Simulation summary

Task: estimate the SevenNet-l3i5 (machine-learned potential) result for CoRuCuAl (space group I-4m2, tetragonal) (remark: doubtful: it relaxed to a cell whose proportions differ from the given one's by over 8%).
Answer: bulk modulus 187 GPa